Simulation summary

Formula  Space group  Case  Functional  Result
Fe1 Ir1 Y1  #74  -  r²SCAN with spin-orbit coupling, self-consistent  self-consistent anisotropy constant K in r2SCAN 2.59 MJ/m³; self-consistent anisotropy energy per magnetic atom in r2SCAN 0.839 meV
Mn1 Po1  #129  -  DFT-r2SCAN  formation energy -0.4 eV/atom
Fe6 Mo1 Ti2  #141  (1 1 4) face  DFT-r2SCAN  surface energy 2.7 J/m2
Cu3 S3 V1  #3  -  r²SCAN+rVV10  volume 17 Å³/atom